crystal; case; method; remark; energy to move that O into the electrode [eV]
a shorted capacitor of polar (Pca21) HfO2 (001) between O-ended RuO2(100) electrodes; 8 cation planes thick, rutile RuO2 strained to fit the film, abrupt single-domain model, polarization counted from cubic fluorite, polarized from bottom to top, with one O moved from the film's outermost layer into the electrode at the top interface, one per 79 Å², neutral cell; r²SCAN+rVV10; "this method missed its lab check; an electrode reconstructed; an energy is sensitive to spin"; 5.56